DFT results

| formula | space group | functional | volume [Å3/atom] |
|---|---|---|---|
| B<sub>4</sub>C | Cm, no. 8 | r2SCANh | 7 |